DFT results

Calculations on a Co substitutional on Zn (Co(Zn)) in Ba₂ZnO₃ [C2/c] (site fraction 1/4) with HISS yield a computed largest energy gap near the Fermi level of 4.477 eV, a computed electronic gap between occupied and empty levels of 4.477 eV, a M_tot per cell of 3 μB and a largest local spin magnetic moment μ_spin of 2.559 μB.
Calculations on Zr₂VCu₃ [R-3m] with PBEsol+SOC yield a magnetic moment of 0.19 μ_B/atom.
With PBEsol, we obtain for a Sn substitutional on In (Sn(In)) (site 4 of 5) in In₅Ga₂PSb₆ [R3m] (Sn doping level: 6.67%) a lattice constant a of 4.485 Å, a unit-cell edge length c of 76.40 Å, a doped-site bond distance d_avg, averaged over the 4 nearest neighbours of 2.744 Å and a ΔV/V (per-atom volumes) of 0.600 %.
With r2SCAN, we obtain for the (010) face of K₂HgCl₄ [C2/m] (8.3 Å thick layer) an E_vac − E_VBM of 6.59 eV.
With AM05, we obtain for CoRuCuAl₃ [I4/mmm] (remark: doubtful: it includes the strain energy of another functional's geometry) an energy relative to the composition-weighted average of Ru₂CuAl₃ and Co₂CuAl₃ in their P4/mmm forms of 9.951 meV/atom.
Calculations on a neutral S-on-Se antisite (S(Se)) in Al₂S₂Se [I4₁md] (40 atoms per supercell, pure elements as reference) with LDA (remark: doubtful: it includes the strain energy of another functional's geometry) yield a formation energy of -0.41 eV.
Calculations on the (10-10) face of Ti₂TaZn₆ [P6/mmm] (12.6 Å thick layer) with HSEsol yield a computed Eg of 0.00 eV.
Calculations on the (110) surface of TaIrGe [F-43m] (6.3 Å film) with PBEsol yield a work function of 4.49 eV.
Measurements on Pd4S (P-421c) find a formation enthalpy of -67 kJ/mol (298 K). Calculations on Pd₄S [P-42₁c] with HSE06 (remark: doubtful: it includes the strain energy of another functional's geometry) yield a heat of formation of -0.34 eV atom⁻¹.
With EAM (force field), we obtain for Au₄Al₃ [Fmmm] (remark: doubtful: it relaxed to a cell whose proportions differ from the given one's by over 8%) a volume per atom of 17.5 Å3/atom.
Calculations on the (010) face of HfTa₂MoC₄ [C2/m] (4.7 Å thick layer) with rMS-RPBEl yield a work function of 3.79 eV.
Calculations on Sb substituting for Cr in WMo2Cr [F-43m] (1 in 8) with SCAN+rVV10 (remark: doubtful) yield a M_tot per cell of 1 μB and a largest local spin magnetic moment μ_spin of 0.631 μB.
With r2SCAN, we obtain for RhPd₇ [Fm-3m] a N(E) within ~0.4 eV of EF of 1.608 states/eV per atom.
With r2SCAN+D3(BJ)-ATM, we obtain for O substituting for N (site 8 of 8) in Hf2Zr5TaN8 [P1] (1 in 16) a substitution energy of -1.73 eV.
With PBEsol, we obtain for the (010) face of Zr₂RhAu₆ [C2/m] (3.8 Å thick layer) a N(E) within ~0.2 eV of EF of 0.561 states/eV per atom.
Calculations on an Ag substitutional on Zr (Ag(Zr)) in ZrGeO₄ [C2/c] (site fraction 1/4) with mBEEF yield a M_tot per cell of 1 μB and a largest local spin magnetic moment μ_spin of 0.323 μB.